Calculated properties

According to HSEsol, a nanosheet of Hf₂S₈SnTi (+0.5% uniaxial strain in its plane, at right angles to a shortest lattice vector) has an electron affinity χ of 5.5 eV.

At the r²SCAN+rVV10 level, a nanosheet of Hf₂Se₆Ti (+2% uniaxial strain along a shortest lattice vector) shows an electron affinity χ of 5.4 eV.

At the PBEsol level, a sheet of Zr3Se5S shows an electron affinity χ of 5.2 eV.

According to r2SCAN, a nanosheet of GeRhSnTe₆V (+1.2% biaxial strain in its plane) (remark: doubtful) has an electron affinity χ of 4.8 eV.

At the LDA level, a nanosheet of Ge₂SSe (+2% biaxial strain in its plane) shows an electron affinity χ of 3.7 eV.

According to HSE06@PBE, a nanosheet of GaInTe₂ (remark: doubtful) has an electron affinity χ of 3.6 eV.

At the HSE06@PBE level, a nanosheet of ClGe₂N shows an electron affinity χ of 3.8 eV.

According to PBEsol, a nanosheet of S₂W (+2.4% biaxial strain in its plane) has an electron affinity χ of 4.2 eV.

According to HSE06, a nanosheet of MoS₄W has an electron affinity χ of 4.0 eV.

According to PBE+D4, a nanosheet of In₆SSe₅ (remark: doubtful) has an electron affinity χ of 4.4 eV.

At the PBE level, a nanosheet of SbScSeTe₂ (remark: doubtful) shows an electron affinity χ of 4.7 eV.

According to PBE, a nanosheet of MoS₂ (+0.5% uniaxial strain in its plane, at right angles to a shortest lattice vector) has an electron affinity χ of 4.3 eV.

At the r2SCAN level, a nanosheet of As₂CdS₆Sn shows an electron affinity χ of 4.5 eV.

At the r2SCAN level, a nanosheet of InS (+2.4% uniaxial strain along a shortest lattice vector) shows an electron affinity χ of 4.4 eV.

At the r2SCAN level, a nanosheet of MoSSe (+1% biaxial strain in its plane) shows an electron affinity χ of 4.4 eV.

According to PBE, a sheet of GeSb2S2Te2 (remark: doubtful) has an electron affinity χ of 4.6 eV.

According to rev-vdW-DF2, a nanosheet of GeSeSnTe (-0.8% uniaxial strain along a shortest lattice vector) (remark: doubtful) has an electron affinity χ of 3.6 eV.

According to PBE, a sheet of SnZnTe2 (+1.5% biaxial strain in its plane) (remark: doubtful) has an electron affinity χ of 4.6 eV.

According to PBE+SOC, a nanosheet of GaInS₂ (remark: doubtful) has an electron affinity χ of 4.1 eV.

At the revPBE level, a nanosheet of PtTe₂ (+2% biaxial strain in its plane) shows an electron affinity χ of 4.0 eV.

According to MS2, a nanosheet of GeS₂Se₂Sn (-1% uniaxial strain along a shortest lattice vector) has an electron affinity χ of 5.5 eV.

According to r2SCAN, a nanosheet of AsGaP₂ (+0.75% uniaxial strain along a shortest lattice vector) (remark: doubtful) has an electron affinity χ of 5.4 eV.

According to BLYP, a nanosheet of GaIn₅Se₆ (+2% biaxial strain in its plane) has an electron affinity χ of 4.2 eV.

At the PBE level, a nanosheet of S₆TiZr (+3% biaxial strain in its plane) (remark: doubtful) shows an electron affinity χ of 5.1 eV.